MgZnGa2 (P4/mmm) was studied in DFT (r2SCAN), where its nearest neighbours (Ga–Ga) equals 2.88 Å and its nearest neighbours (Mg–Zn) equals 2.88 Å.